According to rev-vdW-DF2, ZrF$_3$ on ZrSi$_2$(021) (axes c < a < b), Si termination (remark: this method missed its lab check on binding energies) has a ΔG$_{ads}$ (harmonic approximation, 200 °C, 10 Pa) of -1.63 eV, a ΔG$_{ads}$ (harmonic approximation, 300 °C, 10 Pa) of -1.35 eV and a ΔG$_{ads}$ (harmonic approximation, 400 °C, 10 Pa) of -1.07 eV.